{"formula": "Heusler Ni2LiGe", "xc": "r²SCAN", "root-mean-square Fermi velocity [10⁵ m/s]": 5.53, "plasma frequency along a [eV]": 6.52, "plasma frequency along b [eV]": 6.52, "plasma frequency along c [eV]": 6.52}
{"formula": "CoSmGe", "sg": "No. 62", "xc": "r²SCAN", "root-mean-square Fermi velocity [10⁵ m/s]": 1.61, "plasma frequency along a [eV]": 1.82, "plasma frequency along b [eV]": 1.34, "plasma frequency along c [eV]": 1.52}